First-principles data

With r2SCAN meta-GGA, we obtain for rhombohedral Cu in R3̄m (remark: doubtful: the k-mesh, or the interpolation on it, may be too coarse) a CTE perpendicular to c at 300 K of 14.04 ppm/°C and a linear thermal expansivity along c at 300 K of 15.19 ppm/°C. Experiment gives Cu (Fm-3m) a linear thermal expansion coefficient of 17 10⁻⁶/K (annealed). Experiment gives Cu (phase not stated) a linear thermal expansion coefficient of 16.5 10⁻⁶/K (mean, mostly over 0-100 C).